## MgScGaSe4 (space group P222)
r2SCAN results
m<sub>e</sub>*: 0.41 m₀

## Zn3SSeTe (space group Imm2), (100) surface, 4.0 Å film
r2SCAN results
EA: 3.08 eV

## LaPdAuSn<sub>2</sub> (space group P4/nmm), (100)-oriented surface, d<sub>slab</sub> = 6.9 Å
r2SCAN results
WF: 4.09 eV

## Dy<sub>4</sub>Ir<sub>7</sub>Ge<sub>6</sub> (space group Im-3m), neutral Ge vacancy, 34 atoms per supercell, pure elements as reference
MACE-MPA-0 (machine-learned potential) results
defect formation enthalpy ΔH<sub>f</sub>: 2.54 eV

## K8Na3LiP4 (space group Imm2)
PBEsol results
atomic volume: 29.1 Å³ per atom

## Li<sub>2</sub>BrI (space group Cm), (010)-oriented surface, d<sub>slab</sub> = 6.5 Å
r2SCAN results
EA: 1.57 eV

## Ga<sub>6</sub>NSb<sub>2</sub>PAs<sub>2</sub> (space group Pm)
PBEsol results
atomic volume: 22.0 Å³ per atom

## LaIrGe<sub>2</sub>Si (space group I4mm), (100)-oriented surface, d<sub>slab</sub> = 6.6 Å
PBEsol results
WF: 4.10 eV

## Y<sub>3</sub>AlO<sub>6</sub> (space group R-3), neutral Y interstitial, 40 atoms per supercell, pure elements as reference
PBEsol results
defect formation enthalpy ΔH<sub>f</sub>: 5.15 eV

## Y<sub>6</sub>Sn<sub>3</sub>N<sub>2</sub> (space group I4/mmm)
MS-B86bl results
density of electronic states g(E) within roughly 0.4 eV on either side of the Fermi level: 0.170 states/eV per atom

## Zr<sub>2</sub>InAl (space group I4/mmm)
PET-OMat-S (machine-learned potential) results
remark: without LO-TO splitting
ω<sub>max</sub>(Γ): 249 1/cm

## VNICl<sub>3</sub> (space group P-1), two-dimensional crystal, 2-layer slab
r²SCAN+rVV10 results
EA: 5.44 eV